DFT results

CH4 on the (10-11) surface of ruthenium was studied in rev-vdW-DF2, where its longest C-H bond length in the adsorbate equals 1.12 Å.